Computed values

| Compound | Case | Functional | Remark | Result |
|---|---|---|---|---|
| Fm-3m HfN(100) on I41/amd YVO4(110) | - | r²SCAN+rVV10 with HSE06 band edges | this method failed a lab check: a barrier's change between two metals on one substrate | n-type SBH 0.35 eV; p-type SBH 4.11 eV |
| Y<sub>2</sub>In–Si(110) interface | - | r²SCAN with HSE06 band edges | this method failed its lab check | n-type SBH 0.37 eV; p-type SBH 0.75 eV |
| TiAlN<sub>2</sub>(001) [P4/mmm] [rock salt (100)] contact to SrTa<sub>2</sub>O<sub>6</sub>(100) [Pnma] | - | r²SCAN+rVV10 with HSE06 band edges | this method failed a lab check: a barrier's change between two metals on one substrate | n-type SBH 0.04 eV; p-type SBH 4.76 eV |
| Ti<sub>2</sub>GaN(0001) [P6<sub>3</sub>/mmc] contact to CuGaSe<sub>2</sub>(110) [I-42d] | - | r²SCAN+rVV10 with HSE06 band edges | this method failed a lab check: a barrier's change between two metals on one substrate | n-type SBH 0.00 eV; p-type SBH 1.36 eV |
| Cu<sub>3</sub>Sn(100) [Pmmn] contact to CaCd<sub>2</sub>Sb<sub>2</sub>(0001) [P-3m1] | - | r²SCAN+rVV10 with HSE06 band edges | this method failed a lab check: a barrier's change between two metals on one substrate | n-type SBH 0.66 eV; p-type SBH -0.08 eV |
| Sr(111) on Al2O3(100) (β-gallia structure) | - | r²SCAN+rVV10 with HSE06 band edges | - | n-type SBH 1.04 eV |
| Ni(001) bonded to NaF(001) | - | r²SCAN+rVV10 with HSE06 band edges | - | n-type SBH 3.42 eV |
| Pbcn W2C(010) on Pnma BaCO3(100) | - | r²SCAN+rVV10 with HSE06 band edges | this method failed a lab check: a barrier's change between two metals on one substrate | n-type SBH 2.50 eV; p-type SBH 3.76 eV |
| ScRe<sub>2</sub>–GaN(0001) interface | - | r²SCAN with HSE06 band edges | this method failed its lab check | n-type SBH -0.69 eV; p-type SBH 3.85 eV |
| monolayer α-In2Se3 (tetrahedral In down) on Ti(0001) | - | r²SCAN+rVV10 with HSE06 band edges | the sheet didn't stay whole; this method failed a lab check: a barrier's change between two contacts, against spectra | n-type SBH 0.795 eV; p-type SBH 0.742 eV |
| Mo(110) bonded to ZnF<sub>2</sub>(100) | - | r²SCAN+rVV10 with HSE06 band edges | the interface didn't stay intact | n-type SBH 1.47 eV |
| Pb(001) on BaO-ended BaTiO3(001) (cubic perovskite structure) | - | r²SCAN+rVV10 with HSE06 band edges | - | n-type SBH 2.07 eV |
| ZrB<sub>2</sub>–BeTe(001) interface | - | r²SCAN with HSE06 band edges | this method failed a lab check: a barrier's change between two contacts on one III–V crystal; this method failed a lab check: a barrier's change between two nitrides or other such compounds on Si or Ge | n-type SBH 0.90 eV; p-type SBH 1.51 eV |
| CoSi<sub>2</sub>–Ga<sub>2</sub>AsP(001) interface | - | r²SCAN with HSE06 band edges | this method failed a lab check: a barrier's change between two contacts on one III–V crystal; this method failed a lab check: a barrier's change between two nitrides or other such compounds on Si or Ge | n-type SBH 1.22 eV; p-type SBH 0.59 eV |
| Li–β-Ga<sub>2</sub>O<sub>3</sub>(100) interface | - | r²SCAN with HSE06 band edges | this method failed its lab check | n-type SBH -0.07 eV; p-type SBH 4.25 eV |
| a-La<sub>0.5</sub>Ta<sub>0.5</sub>O<sub>1.22</sub>N<sub>0.52</sub>–4H-SiC interface | - | r²SCAN with hybrid band edges | a learned potential made the glass; this method failed a lab check: barrier for electrons | electron barrier from 4H-SiC into La<sub>0.5</sub>Ta<sub>0.5</sub>O<sub>1.22</sub>N<sub>0.52</sub> 0.088 eV |
| Bi(0001) on BeAl2O4(101) (olivine structure) | - | r²SCAN+rVV10 with HSE06 band edges | - | n-type SBH 4.73 eV |
| TiN(001) bonded to Li<sub>2</sub>O(111) | - | r²SCAN+rVV10 with HSE06 band edges | - | n-type SBH 3.15 eV |
| monolayer SnS2 on Ru(0001) | - | r²SCAN+rVV10 with HSE06 band edges | the sheet didn't stay whole; this method failed a lab check: a barrier's change between two contacts, against spectra | n-type SBH 0.891 eV; p-type SBH 1.573 eV |
| AuSn(0001) [P6<sub>3</sub>/mmc] contact to CsO(010) [Immm] | - | r²SCAN+rVV10 with HSE06 band edges | this method failed a lab check: a barrier's change between two metals on one substrate | n-type SBH 2.38 eV; p-type SBH 0.84 eV |
| a-Si<sub>0.9</sub>Zr<sub>0.1</sub>O<sub>2</sub>–GaAs interface | - | r²SCAN with hybrid band edges | a learned potential made the glass; this method failed its lab check | electron barrier from GaAs into Si<sub>0.9</sub>Zr<sub>0.1</sub>O<sub>2</sub> 3.791 eV; hole barrier from GaAs into Si<sub>0.9</sub>Zr<sub>0.1</sub>O<sub>2</sub> 4.368 eV |
| Zr in place of Ti at the interface of TiSi(101) on Si(001) | 1.69×10¹⁴ per cm² | r2SCAN | an idealized interface; this method failed its lab check | n-type Schottky barrier height 0.43 eV; barrier height for hole injection from the contact 0.35 eV |
| ScGa<sub>2</sub>–GaN(10-10) interface | - | r²SCAN with HSE06 band edges | this method failed its lab check | n-type SBH 0.81 eV; p-type SBH 2.34 eV |
| Be–SiGe(100) interface | - | r²SCAN with HSE06 band edges | - | n-type SBH 0.77 eV; p-type SBH 0.26 eV |